Calculated properties

compound & space group & case & theory & result \\
\hline
intermetallic ScRhAu$_2$ & P4/mmm, no. 123 & under uniaxial strain of -1.5% in the [110] direction & r²SCAN & density of states N(E) averaged over approximately E$_F$ ± 0.2 eV 0.131 states/eV per atom; energy difference ΔE with respect to the unstrained lattice 1.217 meV/atom; σ (uniaxial, tension positive) -1.973 GPa \\
Ti4Ni3 & P6/mmm & - & HSEsol+SOC & density of states N(E) averaged over approximately E$_F$ ± 0.2 eV 0.640 states/eV per atom \\
intermetallic RuCu$_3$ & Cmmm, no. 65 & - & optB86b-vdW & density of states N(E) averaged over approximately E$_F$ ± 0.2 eV 0.382 states/eV per atom \\
intermetallic Cu$_2$Al & I4/mmm, no. 139 & - & vdW-DF3-opt2 & density of states N(E) averaged over approximately E$_F$ ± 0.2 eV 0.252 states/eV per atom; average Fermi velocity 10.01 10⁵ m/s \\